DFT results

Formula; Space group; System; Method; Remark; Result
orthorhombic intermetallic SrPd2Al(0 1 0) surface; #59; 10.3 Å thick film; PBEsol; doubtful; near-Fermi-level density of states (DOS, window half-width ≈ 0.2 eV) 0.383 states/eV per atom
A15 Ta3Au; Pm-3n; Cr substituting for Au, 1 in 8; rev-vdW-DF2; doubtful: it includes the strain energy of another functional's geometry; substitutional energy -0.3 eV